Calculated properties

[rev-vdW-DF2] CCH2CH2CCCHCHC adsorbed on the Ru(0001) surface: net QTAIM charge on the adsorbate = -1.38 e, ΔΦ (after minus before adsorption) at one adsorbate per 1.02 nm² = -0.85 eV, highest harmonic vibrational frequency of the adsorbate = 2995 cm-1
[rev-vdW-DF2] atomic B adsorbed on Si-terminated C54-TiSi2(111) (remark: the surface itself rearranges): net QTAIM charge on the adsorbate = -2.04 e, ΔΦ (after minus before adsorption) at one adsorbate per 1.36 nm² = 0.09 eV, highest harmonic vibrational frequency of the adsorbate = 756 cm-1
[r2SCAN+rVV10] AlMe3 adsorbed on bare Ag(111), coverage 0.87 per nm², intact: net atoms-in-molecules (Bader) charge on the adsorbate = -0.02 e, work function change upon adsorption = -0.08 eV
[r2SCAN+rVV10] H2S on unpassivated amorphous InGaZnO4, coverage 0.86 per nm², intact (remark: one small patch, and a learned potential made the glass; at best metastable, as a reacted form is lower in r2SCAN+rVV10): net atoms-in-molecules (Bader) charge on the adsorbate = 0.10 e, adsorption-induced vacuum level shift = -0.14 eV
[r2SCAN+rVV10] F2/rutile SnO2(110), hydroxylated (terminal OH: 4.7 nm⁻², bridging OH: 4.7 nm⁻²), coverage 0.78 per nm², intact (remark: at best metastable, as a reacted form is lower in r2SCAN+rVV10): net atoms-in-molecules (Bader) charge on the adsorbate = -0.20 e, adsorption-induced vacuum level shift = 0.27 eV
[rev-vdW-DF2] AlH3(N(CH3)3) adsorbed on Al-terminated θ-CuAl2(001) precovered with 21.9 Cu per nm², 1.46 nm² cell (remark: the surface itself rearranges; the layer rearranges into a lower form than its reference; an adsorbed state may be short-lived; it may split as it lands; the layer has a lower arrangement that the search missed; the layer is metastable): net QTAIM charge on the adsorbate = 0.34 e, adsorption-induced work function change = -1.20 eV, highest harmonic vibrational frequency of the adsorbate = 3049 cm-1
[r2SCAN+rVV10] N2H4 adsorbed on bare rutile TiO2(110), coverage 0.87 per nm², intact: net atoms-in-molecules (Bader) charge on the adsorbate = 0.17 e, adsorption-induced vacuum level shift = -1.20 eV
[rev-vdW-DF2] SiFI adsorbed on Si-terminated ZrSi2(021) (axes c < a < b): net QTAIM charge on the adsorbate = -0.22 e, ΔΦ (after minus before adsorption) at one adsorbate per 0.92 nm² = 0.15 eV, highest harmonic vibrational frequency of the adsorbate = 795 cm-1
[r2SCAN+rVV10] BuOH adsorbed on hydroxylated monoclinic ZrO2(-111), with 4.5 bridging OH per nm², coverage 0.75 per nm², intact (remark: a bond of the surface opens): net atoms-in-molecules (Bader) charge on the adsorbate = -0.01 e, adsorption-induced vacuum level shift = -0.31 eV
[rev-vdW-DF2] CH2C(O)CHC(CH2)O adsorbed on Si-terminated PtSi(011) (axes b < a < c): net QTAIM charge on the adsorbate = -1.96 e, ΔΦ (after minus before adsorption) at one adsorbate per 1.58 nm² = -0.34 eV, highest harmonic vibrational frequency of the adsorbate = 3147 cm-1
[rev-vdW-DF2] SiFCH3 adsorbed on the Mo(110) surface: net QTAIM charge on the adsorbate = -0.36 e, ΔΦ (after minus before adsorption) at one adsorbate per 1.12 nm² = 0.05 eV, highest harmonic vibrational frequency of the adsorbate = 3017 cm-1
[r2SCAN+rVV10] Mo(C6H6)2 on O-terminated TiN(111), with a full O layer occupying the next N layer's sites, coverage 1.08 per nm², intact (remark: an idealized termination): net atoms-in-molecules (Bader) charge on the adsorbate = 0.61 e, work function change upon adsorption = -2.82 eV, size of the Hirshfeld-partitioned spin moment on the adsorbed species = 0.59 Bohr magnetons
[rev-vdW-DF2] surface-bound CH2CCH on (001)-oriented, Mo/N-terminated beta-phase Mo2N: net QTAIM charge on the adsorbate = -1.10 e, ΔΦ (after minus before adsorption) at one adsorbate per 1.08 nm² = 0.12 eV, highest harmonic vibrational frequency of the adsorbate = 3073 cm-1
[r2SCAN+rVV10] InMe3 adsorbed on bare Si(100), with buckled dimers (p(2×2)), coverage 0.85 per nm², intact (remark: at best metastable, as a reacted form is lower in r2SCAN+rVV10): net atoms-in-molecules (Bader) charge on the adsorbate = -0.17 e, adsorption-induced vacuum level shift = 0.33 eV
[rev-vdW-DF2] surface-bound Ti(CH3C(CH2)CH3)Br3 on Al3Ti(110) with aluminum termination (remark: some starts fell apart, so it may be short-lived): net QTAIM charge on the adsorbate = -2.23 e, ΔΦ (after minus before adsorption) at one adsorbate per 1.4 nm² = 0.14 eV, highest harmonic vibrational frequency of the adsorbate = 3004 cm-1
[r2SCAN+rVV10] H2O2 adsorbate on a clean CoSi2(111) substrate ending in a Si/Co/Si trilayer, coverage 0.91 per nm², intact (remark: at best metastable, as a reacted form is lower in r2SCAN+rVV10): net atoms-in-molecules (Bader) charge on the adsorbate = -0.04 e, work function change upon adsorption = -0.22 eV
[r2SCAN+rVV10] SiMe3(NHSiMe3) adsorbed on a free sheet of graphene, coverage 0.77 per nm², intact: net atoms-in-molecules (Bader) charge on the adsorbate = 0.00 e, work function change upon adsorption = -0.11 eV
[r2SCAN+rVV10] C2H2 on amorphous Al2O3 with 7.2 OH/nm², coverage 0.90 per nm², intact (remark: one small patch, and a learned potential made the glass; the surface is metastable, as it has a lower form; at best metastable, as a reacted form is lower in r2SCAN+rVV10; some Bader basins are ill defined): net atoms-in-molecules (Bader) charge on the adsorbate = 0.02 e
[rev-vdW-DF2] cyclo[C(CH)CHCHCHCH] surface species on iridium (211): net QTAIM charge on the adsorbate = -0.32 e, ΔΦ (after minus before adsorption) at one adsorbate per 1.09 nm² = -0.82 eV, highest harmonic vibrational frequency of the adsorbate = 3105 cm-1
[r2SCAN+rVV10] HNMe2 adsorbed on hydroxylated monoclinic HfO2(001), with 7.6 bridging OH per nm², coverage 0.95 per nm², intact: net atoms-in-molecules (Bader) charge on the adsorbate = 0.07 e, adsorption-induced vacuum level shift = -0.71 eV
[r2SCAN+rVV10] Cu(111) with adsorbed HfF4 and no other surface species or termination layer, coverage 1.14 per nm², intact: net atoms-in-molecules (Bader) charge on the adsorbate = -0.22 e, work function change upon adsorption = 0.77 eV
[rev-vdW-DF2] Mo(CH3C(CH2)(CH3)N)((CH3)3CN) adsorbed on Si-terminated Mo3Si(110): net QTAIM charge on the adsorbate = -1.25 e, ΔΦ (after minus before adsorption) at one adsorbate per 2.03 nm² = -0.52 eV, highest harmonic vibrational frequency of the adsorbate = 3038 cm-1
[r2SCAN+rVV10] aniline adsorbed on fluorinated bixbyite Y2O3(111), with 3.1 bridging F per nm², coverage 0.52 per nm², intact: net atoms-in-molecules (Bader) charge on the adsorbate = 0.04 e, adsorption-induced vacuum level shift = -0.25 eV
[rev-vdW-DF2] Al(EtCp)(CH3) adsorbed on Al/Co-terminated CoAl(110): net QTAIM charge on the adsorbate = -0.35 e, ΔΦ (after minus before adsorption) at one adsorbate per 0.91 nm² = -0.95 eV, highest harmonic vibrational frequency of the adsorbate = 3036 cm-1
[rev-vdW-DF2] NiCp adsorbed on Al/Ni-terminated NiAl(110) precovered with 0.6 Ni(Cp) per nm², 1.64 nm² cell: net QTAIM charge on the adsorbate = -0.59 e, adsorption-induced work function change = -0.18 eV, highest harmonic vibrational frequency of the adsorbate = 3150 cm-1
[rev-vdW-DF2] SiH2Cl adsorbed on Si-terminated tetragonal MoSi2(112) precovered with 4.0 N(CH3)2 per nm², 1.24 nm² cell: net QTAIM charge on the adsorbate = -0.18 e, adsorption-induced work function change = 0.38 eV, highest harmonic vibrational frequency of the adsorbate = 2162 cm-1
[rev-vdW-DF2] Ta(HN(CH3)2)(N(CH3)2)(NH) adsorbed on N-terminated ε-TaN(10-11): net QTAIM charge on the adsorbate = -0.14 e, ΔΦ (after minus before adsorption) at one adsorbate per 1.12 nm² = -1.47 eV, highest harmonic vibrational frequency of the adsorbate = 3309 cm-1
[rev-vdW-DF2] Rh(CH2CHCHCH)Cp adsorbed on Rh(111): net QTAIM charge on the adsorbate = 0.01 e, ΔΦ (after minus before adsorption) at one adsorbate per 1.57 nm² = -1.02 eV, highest harmonic vibrational frequency of the adsorbate = 3153 cm-1
[rev-vdW-DF2] SiF2I adsorbed on Si-terminated MnP-type RhSi(011) (axes b < a < c) (remark: some starts fell apart, so it may be short-lived): net QTAIM charge on the adsorbate = 0.00 e, ΔΦ (after minus before adsorption) at one adsorbate per 1.58 nm² = 0.16 eV, highest harmonic vibrational frequency of the adsorbate = 821 cm-1
[rev-vdW-DF2] SiCl2N(C(CH3)(NCH3))(CH3) adsorbed on Ru/Si-terminated CsCl-type RuSi(110): net QTAIM charge on the adsorbate = -0.29 e, ΔΦ (after minus before adsorption) at one adsorbate per 0.97 nm² = -1.00 eV, highest harmonic vibrational frequency of the adsorbate = 3082 cm-1
[r2SCAN+rVV10] NbCl5 adsorbed on the hydrogen-terminated Si0.5Ge0.5(100) surface with a (2×1) dimer reconstruction and a single H on each dimer atom, coverage 0.82 per nm², intact (remark: one random arrangement of the alloy): net atoms-in-molecules (Bader) charge on the adsorbate = -0.17 e, adsorption-induced vacuum level shift = 0.43 eV
[rev-vdW-DF2] cyclo[CH(SiH2)CHCHCHCH] adsorbed on Ni/Si-terminated NiSi(010) (axes b < a < c): net QTAIM charge on the adsorbate = -1.11 e, ΔΦ (after minus before adsorption) at one adsorbate per 1.16 nm² = -0.67 eV, highest harmonic vibrational frequency of the adsorbate = 3102 cm-1